[PBEsol] Fe4GaGe3 in R3: electronic density of states near the Fermi level (within about 0.2 eV) = 0.837 states/eV per atom, spin polarisation in the vicinity of the Fermi level = -70.70 %, largest local magnetic moment (spin contribution) = 1.401 μB
[r²SCAN-L] tetragonal HfFeAuSi2 in I-4m2: electronic density of states near the Fermi level (within about 0.2 eV) = 0.577 states/eV per atom
[SG4] tetragonal TaRu, +1.5% [001] uniaxial strain: electronic density of states near the Fermi level (within about 0.2 eV) = 0.986 states/eV per atom, avg. Fermi velocity vF = 5.016 10⁵ m/s, E_strain = 1.708 meV per atom, axial stress under uniaxial loading (tensile positive) = 3.097 GPa
[PBEsol] orthorhombic CuPt2AgAl4 in Pmmm: electronic density of states near the Fermi level (within about 0.2 eV) = 0.263 states/eV per atom
[r2SCAN] orthorhombic Cr2Fe in Fmmm: electronic density of states near the Fermi level (within about 0.2 eV) = 0.680 states/eV per atom, avg. Fermi velocity vF = 4.201 10⁵ m/s, spin polarisation in the vicinity of the Fermi level = 19.64 %, largest local magnetic moment (spin contribution) = 2.482 μB
[rMS-RPBEl] tetragonal SrTiNiAs2 in I-4m2: electronic density of states near the Fermi level (within about 0.2 eV) = 0.191 states/eV per atom
[HSE06] Hf4MoWPb2 in P4/mmm, +3% biaxial strain in the (100) plane: electronic density of states near the Fermi level (within about 0.2 eV) = 0.324 states/eV per atom
[SOGGA] tetragonal Ti5Mo4Ru in P4/mmm: electronic density of states near the Fermi level (within about 0.2 eV) = 1.247 states/eV per atom
[r2SCAN] Ta5WRu4 in P4/mmm: electronic density of states near the Fermi level (within about 0.2 eV) = 0.953 states/eV per atom
[r2SCAN] tetragonal V2CrCu in P4/mmm: electronic density of states near the Fermi level (within about 0.2 eV) = 0.949 states/eV per atom, avg. Fermi velocity vF = 2.483 10⁵ m/s, modulus of rigidity (Hill average) = 73.00 GPa, VRH-averaged elastic modulus E = 196.4 GPa, c11 = 328.1 GPa, c12 = 124.1 GPa
[PBEsol] rhombohedral molybdenum(III) oxide in R-3c, +2% [11-20] uniaxial strain: electronic density of states near the Fermi level (within about 0.2 eV) = 0.161 states/eV per atom, E_strain = 3.767 meV per atom, axial stress under uniaxial loading (tensile positive) = 5.818 GPa
[HSE06] tetragonal Ti3Pd5 in P4/mmm: electronic density of states near the Fermi level (within about 0.2 eV) = 0.357 states/eV per atom
[r²SCAN-L] hexagonal MnMoP2 in P6_3/mmc: electronic density of states near the Fermi level (within about 0.2 eV) = 0.517 states/eV per atom, spin polarisation in the vicinity of the Fermi level = -15.21 %, largest local magnetic moment (spin contribution) = 2.250 μB
[PBEsol] Ni3In2Se2 in R-3m, -1% biaxial strain in the (0001) plane: electronic density of states near the Fermi level (within about 0.2 eV) = 0.522 states/eV per atom, E_strain = 1.745 meV per atom, direction-averaged in-plane stress σip (positive for tension) = -1.646 GPa
[HSE06] trigonal SnCd2STe2 in P-3m1: electronic density of states near the Fermi level (within about 0.2 eV) = 0.113 states/eV per atom
[PBEsol] tetragonal NbW4V5 in P4/mmm, keeping the NbW4Mo5 lattice: electronic density of states near the Fermi level (within about 0.2 eV) = 1.105 states/eV per atom
[LDA] Ag6AlSn3 in Cm, on the lattice of Ag6AlGa3 (remark: doubtful): electronic density of states near the Fermi level (within about 0.2 eV) = 0.294 states/eV per atom
[r2SCAN] tetragonal Lu2NiAl4Si2 in I4/mmm: electronic density of states near the Fermi level (within about 0.2 eV) = 0.321 states/eV per atom
[PBEsol] tetragonal Sr2PdAg in P4/mmm: electronic density of states near the Fermi level (within about 0.2 eV) = 0.495 states/eV per atom, avg. Fermi velocity vF = 5.730 10⁵ m/s
[LDA] hexagonal ScTiZr6 in P-6m2: electronic density of states near the Fermi level (within about 0.2 eV) = 0.861 states/eV per atom
[PBEsol+U] tetragonal Sr2Ag2PtO2Se2 in I4/mmm: electronic density of states near the Fermi level (within about 0.2 eV) = 0.421 states/eV per atom
[AM05] monoclinic GaAl3N2As2 in Cm, (010) biaxial strain, ε = -1%: electronic density of states near the Fermi level (within about 0.2 eV) = 0.034 states/eV per atom
[PBEsol] Ir2Pt7 in P-31m: electronic density of states near the Fermi level (within about 0.2 eV) = 1.622 states/eV per atom, modulus of rigidity (Hill average) = 99.10 GPa, VRH-averaged elastic modulus E = 268.6 GPa, c11 = 442.6 GPa, c12 = 254.5 GPa, c13 = 229.7 GPa
[MGGAC] Mo2VSe6 in C2/m: electronic density of states near the Fermi level (within about 0.2 eV) = 0.274 states/eV per atom, spin polarisation in the vicinity of the Fermi level = 21.03 %, largest local magnetic moment (spin contribution) = 1.106 μB